Formula & Symmetry & System & Functional & Remark & Result \\
\hline
cuprite Cu₂O & - & Mn replacing Cu & r2SCAN with HSE06 band edges & this method missed its lab check on levels & ZPL (h⁺ capture at q = 0) 1.41 eV; Franck–Condon shift for hole capture at charge 0 0.09 eV; PL FWHM (300 K, hole capture, initial charge 0) 0.16 eV \\
In3AlAs4 & P-43m & interstitial Ru, an ordered alloy & r2SCAN+rVV10 with HSE06 band edges & a lower state may be missing & zero-phonon transition energy for electron capture by the q = +2 defect 0.66 eV; E_rel (e⁻ capture at q = +2) 0.20 eV; average phonon energy for electron capture in charge state +2 19 meV; lower limit of the Huang-Rhys parameter for electron capture at q = +2 10.6; classical ΔEb for nonradiative electron capture at charge +2 0.26 eV; FWHM at 300 K of the luminescence from electron capture by a centre of charge +2 0.25 eV \\